Simulation summary

According to r2SCAN+rVV10, a Cl atom (in Cl3Si; bonded to Si, and to Pd of the surface) of reacted SiCl4 (split into Cl3Si (on Pd) and Cl (on Pd)) on clean Pd(111) (surface coverage 0.95 nm⁻²) (remark: other products may be lower) has a bond distance R(Cl–Si) of 2.20 angstrom, a chlorine–palladium bond distance to the surface of 2.60 angstrom and a height z (z = 0 at the top heavy atom of the adsorbate-free surface) of 2.5 angstrom.

According to LC-ωPBE-D3(BJ)/SMD//B3LYP-D4, peroxyacetic acid oxidation of the Ge-Ge bond in Ge(SiH3)2(OH)-GeH3, a cluster model of SiGe, in water (concerted oxidation with 3 additional explicit waters, etchant concentration 1 mol L⁻¹) (remark: this method missed its lab check; the change with temperature is unreliable; ωB97M-V's barriers for Ge and SiGe are far above those from measured etch rates) has a log10 of the pseudo-first-order Eyring rate constant per bond in s⁻¹ at 80 °C and 1 mol/L etchant of -10.2.

At the PBEsol on r2SCAN geometries level, interstitial Mo in amorphous Ta3N5 (most stable site in each amorphous cell, cell-averaged) (remark: not checked against measurements; a learned potential made the glass) shows a (6+/4+) charge transition level above the VBM of 0.88 eV and a (4+/2+) charge transition level above the VBM of 1.06 eV.

According to r2SCAN+rVV10//rev-vdW-DF2, the surface reaction CH3N(C)CH2C(CH3)O_ads → CH3N(C)CH2C(CH2)O_ads + H_ads on single-crystal Ni(111) (remark: not checked against measurements) has a reaction energy relative to isolated adsorbed species, without coadsorbate interactions of -0.47 eV.

According to harmonic transition-state theory on r2SCAN+rVV10//rev-vdW-DF2, the surface reaction HCOOH(ads) → CHOH(ads) + O(ads) on Cp-covered Ir(211) (1.6 Cp nm⁻²) (slab area 1.82 × 10⁻¹⁴ cm² per cell) (remark: the same calculation in rev-vdW-DF2 missed its lab check on clean surfaces' barriers) has a 200 °C forward rate constant, log10(k/s⁻¹) of 5.2, a 300 °C forward rate constant, log10(k/s⁻¹) of 6.4, a 400 °C forward rate constant, log10(k/s⁻¹) of 7.3 and a base-10 logarithm of the per-site reverse rate constant in s⁻¹ at 300 °C and unit coverages of 0.6.

At the r2SCAN molecular dynamics level, one impact of a neutral 25 eV Ar atom on hydroxylated α-cristobalite SiO2(101) surface (4.9 ≡Si–OH per nm²) with HF added at 2.5 per nm² (incidence along the surface normal, impact parameter 1.30 Å with respect to O at 1.1 Å depth and 0.26 Å with respect to Si at 2.1 Å depth, surface temperature 0 K, depth counted downward from the top host atom) (remark: one trajectory, not a mean) shows a slab KE at t = 200.7 fs of 5.41 eV and a slab KE at t = 241.2 fs of 6.15 eV.

According to r2SCAN-D4/SMD//B3LYP-D4, NH3-assisted hydrolysis of the Si–O bond in Si(CH3)2(OH)-OSiH3 (a low-k organosilicate cluster model) in aqueous solution (3 added explicit waters, c(etchant) = 1 mol/L, along the associative path) (remark: this method missed its lab check) has a free energy of the pre-reaction complex with respect to the isolated reactants at 25 °C of 14.4 kJ mol⁻¹, a ΔG(INT) vs. separated reactants (adduct, 25 °C) of 73.3 kJ mol⁻¹, a ΔG‡(TS2) with respect to the separated reactants for Si–O bond scission at 25 °C of 75.8 kJ mol⁻¹ and a product-complex free energy at 25 °C, referenced to the free reactants of 14.2 kJ mol⁻¹.

At the rev-vdW-DF2 level, atomic Al adsorbed on Al/Co-terminated CoAl(110) precovered with 7.7 Al(CH3) per nm² (0.91 nm² cell) shows a closest Al(ads)–Co(surf) contact of 2.46 angstrom and a shortest bond from adsorbate Al to surface Al of 2.53 angstrom.

According to r2SCAN, the C-C pair (CAl–CO) in α-aluminium oxide (most stable configuration of each charge state) (remark: the supercell may bias an open shell's anisotropy; not checked against measurements) has a formation energy sensitivity to equibiaxial tensile strain in the (001) plane for the defect with charge 0, ∂E_form/∂ε of 60 meV/%, a strain derivative of the defect formation energy for uniaxial stress along [100] (tensile strain positive), charge state 0, minimum over defect orientations of -2 meV/% and a strain sensitivity of the defect formation energy under [100] uniaxial tensile stress, signed maximum over orientations (q = 0) of 40 meV/%.

According to PBEsol + non-self-consistent spin-orbit coupling on rescaled r2SCAN geometries, a free-standing 1.41 nm thick (100) film of Mo3Si [Pm-3n] (11 atomic layers, both faces Mo/Si-terminated, 300 K, current along the less conductive in-plane <100> axis) (remark: not checked against measurements) has a width-normalized ballistic conductance at ΔEF = -0.2 eV of 11.0 G₀/nm, a width-normalized ballistic conductance at ΔEF = -0.1 eV of 12.4 G₀/nm, a width-normalized ballistic conductance at ΔEF = +0.1 eV of 13.0 G₀/nm and a width-normalized ballistic conductance at ΔEF = +0.2 eV of 12.8 G₀/nm.

According to LAK on r2SCAN geometries, an O atom (bonded to 4 Zn; 2.88 Å from the defect) at an O vacancy holding two H (charge +2; as one H on metal and a hydroxyl; the missing O was bonded to 2 Ga and 1 Zn; nearest metals Ga at 1.7 Å, Zn at 2.0 Å, Ga at 2.9 Å, Zn at 3.0 Å and Ga at 3.3 Å) in a-GaZnO (Ga:Zn = 1:5) (remark: such values missed their lab check; a learned potential made the glass) has a ¹⁷O quadrupole coupling C_Q (eQV_zz/h) of 2.53 MHz.

At the B3LYP-D4/C-PCM level, TS2 (Si–O hydrolysis assisted by HF, SiO2 model cluster Si(OH)2F-OSi(OH)3, aqueous phase) (3 further explicit waters, etchant at 1 mol/L, associative path; at this point: H transfer) shows a Si–O_LG distance (LG: leaving group) of 1.843 angstrom and a magnitude of the unstable-mode frequency of 531 1/cm.

At the r2SCAN+rVV10 level, a C atom (in a molecule with no bond to the surface; bonded to 3 H and C; one of 3 alike) of intact adsorbed dicobalt hexacarbonyl tert-butylacetylene on β-Si3N4 (0001) facet functionalized with NH2 at 6.0/nm² and NH at 6.0/nm² (surface coverage 0.67 nm⁻²) shows a bond distance R(C–H) of 1.09 angstrom, a r(C-C) of 1.54 angstrom and a height z (z = 0 at the top heavy atom of the adsorbate-free surface) of 3.6 angstrom.

According to PBEsol on rescaled r2SCAN geometries (VASP), O on Se's site at the I2 stacking fault on (0001) in CdSe [P63mc] (charge 0, relative to its site in the bulk) (remark: not checked against measurements) has a relative defect energy ΔE at a cubic (k) site 0.4 Å from the fault mid-plane towards the anion-polar face of 0.022 eV, a site energy at 3.1 Å from the fault center toward the cation face (cubic stacking) of 0.022 eV and a site energy at 4.0 Å from the fault center toward the anion face (hexagonal stacking) of -0.003 eV.

According to r2SCAN-D4//ωB97X-D3(BJ), the gas-phase dissociative ionization e⁻ + Hf(OMe)4(SMe2) → Hf(OMe)3(SMe2)⁺ + OCH3 + 2 e⁻ (remark: not checked against measurements) has a thermodynamic energy threshold E_thr at 0 K of 9.05 eV.

According to HSE06-D3(BJ)//r2SCAN+rVV10, the reaction Ga(CH3)2* → GaCH3* + CH3* (decomposition of an adsorbed fragment; the group's CH3 moves to a surface Al atom that is three or more bonds from its site, and its Ga atom bonds to a surface N atom that is two bonds from its site) at two bonded surface atoms (Al-H and N-Ga(CH3)2) on otherwise adsorbate-free AlN(10-10) surface (slab model with a 1.23 nm² lateral cell) (remark: not checked against measurements) has a reaction energy (negative = exothermic) of -0.02 eV and a ΔE to the best-site product found of -0.22 eV.

According to HSE06, ZrO2 (polar orthorhombic, No. 29) doped with Ba and W on 3.12% and 3.12% of the cation sites respectively (stress-free, one Zr30BaWO64 SQS, monodomain, 1 = long axis, 3 = polarization direction with fluorite as the nonpolar reference) (remark: not checked against measurements; uncertain, as one strain is very soft) has a 33 component of the piezoelectric strain tensor d of -3.3 pm/V, a 31 component of the piezoelectric strain tensor d of -14.2 pm/V, a 32 component of the piezoelectric strain tensor d of -0.5 pm/V, a 15 component of the piezoelectric strain tensor d of -10.0 pm/V and a 24 component of the piezoelectric strain tensor d of 8.3 pm/V.

According to r2SCAN, ZnSe:Li (F-43m, N_Li = 6.9×10²⁰ cm⁻³, 3.12% of Zn sites) (periodic neutral impurities, r2SCAN lattice of the undoped host, spin-orbit coupling neglected) (remark: the same calculation in HSE06 missed its lab check) has an absorption-edge blueshift of the pristine host in the rigid-band approximation (RBA) at equivalent hole doping of 0.272 eV, an optical hole mass with EF shifted rigidly in the undoped host bands to give the same hole count of 0.695 m_e and an unscreened plasma frequency ħω_p (rigid-band model of the undoped host, same hole density) of 1.17 eV.

According to optB88-vdW on rev-vdW-DF2 geometries, an ordered monolayer of the carboxylic acid C5H10O2 (R-COOH → RCOO* + ½ H2, R = butyl) on clean Ti(0001) (packing density 4.49 molecules/nm², 1 per supercell) (remark: not checked against measurements; r2SCAN+rVV10's magnetism here may be an artefact; noisy by about 0.05 eV) has a bare-substrate work function of 4.58 eV.

At the DD-r2SCAN level, a zinc divacancy (VZn–VZn) in zinc(II) selenide (most stable configuration of each charge state) (remark: the pair may not be bound; not checked against measurements) shows a trace of the relaxation volume tensor for q = -3, EF at the VBM of -19.2 Å3, a V_rel (q = -3, EF = CBM) of -52.9 Å3, a minimum dE_f/dε over defect orientations for biaxial tensile strain in the (001) plane, q = -3, EF at the VBM of 60 meV/%, a max. slope of formation energy vs. (001) biaxial tensile strain across orientational variants of the defect, q = -3, EF = VBM of 78 meV/%, a dE_f/dε for uniaxial stress ∥ [110] (ε > 0 in tension, q = -3, EF = E_VBM, min. over orientations) of 21 meV/% and a max ∂E_form/∂ε for [110] uniaxial stress, tension positive, maximum taken over orientations, charge state q = -3, εF = VBM of 58 meV/%.

According to DD-PBE0 on HSE06 geometries, interstitial Ti in diamond cubic Si [Fd-3m] (charge 0, spin 1, about C3v symmetry, nucleus: Si with 4 Si at 2.35 to 2.42 Å and 1 Ti at 2.75 Å, 2.75 Å from the atom with the most spin, mean of 3 alike) (remark: the ground state is unsure) has a ∫(ρ↑ − ρ↓) dV over the atom's Voronoi cell of 0.093 electrons.

According to harmonic transition-state theory on RPBE//rev-vdW-DF2, the reaction RhCp(CO)2* + O* → Rh(CO)2* + cyclo[CH(O)CHCHCHCH]* on Rh(211) precovered with 7.9 O per nm² (slab area 1.78 × 10⁻¹⁴ cm² per cell) (remark: the layer rearranges into a higher form than its reference, and a lower one may exist; an adsorbate's ring lies on the surface, and has nearly left its metal; may be too fast, as any rise to the separated fragments isn't counted) has a log10(kf/s⁻¹) at 200 °C, per site at unit coverages of -5.1, a log10(kf/s⁻¹) at 300 °C, per site at unit coverages of -1.9 and a log10(kf/s⁻¹) at 400 °C, per site at unit coverages of 0.3.

At the ωB97M-V//ωB97X-D3(BJ) level, the unimolecular decomposition V(NCO)4⁻ → NCO + V(NCO)3⁻ in vacuum (remark: not checked against measurements; far from the other functionals) shows an E_diss at 0 K of 4.32 eV.

At the HSE06 on r2SCAN geometries level, an In atom (bonded to 4 O; to 5 O without the defect; 2.79 Å from the defect) at an O vacancy holding two H (charge 0; as two H on metals; the missing O was bonded to 3 In and 1 Ga; nearest metals Ga at 1.9 Å, In at 2.3 Å, In at 2.4 Å, In at 2.8 Å and Zn at 3.3 Å) in a-InGaZnO4 at a low density of 5.53 g/cm³ (remark: such values missed their lab check, which had only other elements; a learned potential made the glass; includes a lasting rearrangement of the glass) shows a nuclear quadrupole interaction constant C_Q(¹¹⁵In) of -231 MHz.

According to r2SCAN, the B-H pair (B_{C}–H_{i}) in cubic diamond (carbon) (net magnetization 0 μB (q = 0), 1 μB (q = -1)) (remark: the pair isn't bound at some charges; one vibration describes it poorly; from an extrapolated curve; such barriers missed their lab check, and real ones can be far lower) has a classical electron trapping barrier from configuration-coordinate potential energy curves, defect charge 0 before capture of 2.26 eV.

At the PBEsol ΔSCF on r2SCAN+rVV10 geometries level, an O atom (in CH2O; bonded to C, and to 3 Co of the surface) of the adsorbed product of the step OMe* → H2C=O* + H* (earlier: OMe is adsorbed alone) on clean Co(0001) (surface coverage 1.19 nm⁻²) (remark: the product may have lower forms) shows an O 1s binding energy (referenced to the Fermi level, calibrated to one measured line) of 531.54 eV.

According to HSE06, the N-Ti pair (NO–TiHf) in hafnium zirconate [Pc, #7] (polar orthorhombic phase, Hf and Zr in alternate (001) planes, charge 0, spin 1/2, on the O site with 2 Hf and 1 Zr at a mean 2.11 Å, about C1 symmetry, nucleus: N with 1 Ti at 1.94 Å, 1 Hf at 2.26 Å and 1 Zr at 2.29 Å, part of the defect and with the most spin) (remark: this charge is never the stable one) has an atomic p spin population ρp (PAW sphere) of 0.534 electrons.

According to RPBE//rev-vdW-DF2, the reaction Al(CH2CHCH2)I2* → AlI2* + CH2CHCH2* on Al-terminated NiAl(100) (remark: this method puts whole depositions too far uphill; an adsorbate has partly split) has a reaction energy relative to isolated adsorbed species, without coadsorbate interactions of -0.35 eV.

At the r2SCAN level, the Cl-F pair (Cl_{O}–F_{i}) in monoclinic zirconium oxide [P21/c, #14] (most stable configuration of each charge state) (remark: not checked against measurements) shows a lowest principal value of the defect elastic dipole, q = +2, Fermi energy at the valence-band maximum (expansion positive) of 8.5 eV, an intermediate principal component of the defect elastic dipole in charge state +2, Fermi energy at the valence-band maximum, positive for a defect that expands the host of 16.5 eV and a highest elastic dipole principal value for the defect with charge +2, Fermi level at the top of the valence band (expansion positive) of 28.7 eV.

According to HSE06 on r2SCAN geometries, an O atom (bonded to 2 In and 1 Ga at 1.85 to 2.13 Å) (the lower in coupling of 2 such) in a-InGaO (In:Ga = 1:1) (quenched sample no. 8, free of defects) (remark: such values missed their lab check; a learned potential made the glass) has a ¹⁷O quadrupole coupling C_Q (eQV_zz/h) of 5.07 MHz.

According to HSE06, interstitial O near the interface of Al2SiO5 on GaN(0001) (5.4 Å into the GaN from interface 2, the N face, (000-1), of GaN against Al2SiO5, bonded to 4 Ga at charge +2, bonded to 3 Ga at charge -2) (remark: one site in one model; this method missed its lab check; includes rebonding) has a configuration coordinate displacement ΔQ for the 0/-2 transition of 9.6 amu^½ Å.

At the rev-vdW-DF2 level, the Zr_Ru defect 4.2 Å beneath the Al/Ru-terminated (110) surface of RuAl shows a Zr height above the topmost atoms of the clean surface of -4.11 angstrom, an off-center displacement of Zr of 0.11 angstrom, a nearest-neighbor Zr–Al distance of 2.76 angstrom, a nearest-neighbor Zr–Ru distance of 2.79 angstrom, a net Bader charge of Zr of 1.12 e and a maximum host-atom displacement of 0.31 angstrom.